Computed values

r2SCAN+rVV10 run on Er-doped antipolar orthorhombic Pbca Hf0.5Zr0.5O2 with 6.25% Er on the cation sites and 1.56% charge-compensating O vacancies on the O sites, clamped to the polar phase's (111) plane at +2% biaxial strain, in its own lowest orientation, one quasi-random Hf15Zr15Er2O63 cell finished: effective CN of Er = 6.4, mean bond distance of Er to its bonded neighbours = 2.267 Å, effective CN of Hf = 6.7, mean bond distance of Hf to its bonded neighbours = 2.145 Å, effective CN of Zr = 6.6, mean bond distance of Zr to its bonded neighbours = 2.158 Å
r2SCAN+rVV10 run on Pca2₁ ZrO2 with 6.25% Er on cation sites, compensated by vacancies on 1.56% of O sites, clamped to the polar phase's (001) plane at -2% biaxial strain, in its own lowest orientation, one quasi-random Zr30Er2O63 cell finished: effective CN of Er = 6.3, mean bond distance of Er to its bonded neighbours = 2.248 Å, effective CN of Zr = 6.6, mean bond distance of Zr to its bonded neighbours = 2.141 Å, effective CN of O = 3.4, mean bond distance of O to its bonded neighbours = 2.144 Å